Simulation summary

PtNi2 in P2/m
functional: GGA-PBEsol
density of states within about 0.2 eV of the Fermi level: 1.616 states/eV per atom
spin polarisation near the Fermi level: -59.33 %
largest spin moment on one atom: 0.745 μB

FeNiB in Ima2, (010) slab, film thickness 7.5 Å
functional: GGA-PBEsol
density of states within about 0.2 eV of the Fermi level: 0.767 states/eV per atom
spin polarisation near the Fermi level: -55.58 %
largest spin moment on one atom: 2.491 μB